First-principles data

Calculations on polar orthorhombic (Pca21) Hf0.5Zr0.5O2 with Zn on 3.12% of the cation sites and compensating vacancies on 1.56% of the O sites ((001) film at 0% biaxial strain, one quasi-random Zr16Hf15ZnO63 cell) with r2SCAN+rVV10 yield an ECN(Zn) of 5.0, an average bond length of Zn of 2.086 Å, an ECN(Hf) of 6.7, an average bond length of Hf of 2.127 Å, an ECN(Zr) of 6.7 and an average bond length of Zr of 2.143 Å.